Simulation summary

Ag2Au3Al2 [C2/m] by r²SCAN → per-atom electron population of the occupied Ag(4d) states 9.8, band center ε_4d − EF of occupied Ag states -5.10 eV, per-atom electron population of the occupied Au(5d) states 9.7, band center ε_5d − EF of occupied Au states -5.26 eV, per-atom electron population of the occupied Al(3p) states 2.6, band center ε_3p − EF of occupied Al states -4.10 eV
Y6Ru5Cu [Immm] by r²SCAN → per-atom electron population of the occupied Y(4d) states 2.1, band center ε_4d − EF of occupied Y states -1.86 eV, per-atom electron population of the occupied Ru(4d) states 7.5, band center ε_4d − EF of occupied Ru states -1.49 eV, per-atom electron population of the occupied Cu(3d) states 9.7, band center ε_3d − EF of occupied Cu states -3.09 eV
CsKCu2I4 [I222] by r2SCAN+rVV10 → per-atom electron population of the occupied I(5p) states 5.6, occupied I 5p band center relative to the valence band maximum -2.09 eV
La2Rh3Ga2 [Cmcm] by r²SCAN → per-atom electron population of the occupied La(5d) states 2.0, band center ε_5d − EF of occupied La states -2.59 eV, per-atom electron population of the occupied La(4f) states 0.2, band center ε_4f − EF of occupied La states -1.76 eV, per-atom electron population of the occupied Rh(4d) states 8.4, band center ε_4d − EF of occupied Rh states -2.34 eV
CsSr(N3)3 [C2/c] by r²SCAN → per-atom electron population of the occupied Cs(5p) states 6.0, occupied Cs 5p band center relative to the valence band maximum -7.16 eV, per-atom electron population of the occupied N(2p) states 3.3, occupied N 2p band center relative to the valence band maximum -4.19 eV
K2HgZnF6 [Fm-3m] by r²SCAN → per-atom electron population of the occupied K(3p) states 6.0, occupied K 3p band center relative to the valence band maximum -11.70 eV, per-atom electron population of the occupied Hg(5d) states 9.9, occupied Hg 5d band center relative to the valence band maximum -4.40 eV, per-atom electron population of the occupied Zn(3d) states 9.9, occupied Zn 3d band center relative to the valence band maximum -3.48 eV
Ce3RuSn6 [Cmcm] by r²SCAN → per-atom electron population of the occupied Sn(5s) states 1.4, band center ε_5s − EF of occupied Sn states -7.31 eV, per-atom electron population of the occupied Sn(5p) states 2.6, band center ε_5p − EF of occupied Sn states -2.45 eV
CuNiRhF6 [P4_2nm] by r2SCAN+U → per-atom electron population of the occupied F(2p) states 5.7, occupied F 2p band center relative to the valence band maximum -6.54 eV
Sr4InSnN2 [Amm2] by r2SCAN+rVV10 → per-atom electron population of the occupied Sn(5p) states 3.1, band center ε_5p − EF of occupied Sn states -1.72 eV, per-atom electron population of the occupied N(2p) states 4.8, band center ε_2p − EF of occupied N states -0.94 eV
CaHf2P3 [P-3m1] by r²SCAN → per-atom electron population of the occupied Hf(5d) states 3.0, per-atom electron population of the occupied P(3p) states 4.1, band center ε_3p − EF of occupied P states -3.39 eV
Y2OTe2 [C2/m] by r2SCAN+rVV10 → per-atom electron population of the occupied Te(5p) states 4.6, occupied Te 5p band center relative to the valence band maximum -2.29 eV
La6Ga2NF [Fm-3m] by r2SCAN+rVV10 → per-atom electron population of the occupied La(5d) states 2.0, band center ε_5d − EF of occupied La states -1.65 eV, per-atom electron population of the occupied La(4f) states 0.2, band center ε_4f − EF of occupied La states -1.92 eV, per-atom electron population of the occupied Ga(4s) states 1.2, band center ε_4s − EF of occupied Ga states -5.76 eV